Simulation summary

[GFN1-xTB (tight binding)] GeSi3C3Sn (space group P3m1), +1.6% uniaxial strain along [11-20]: volume = 14.5 Å³/atom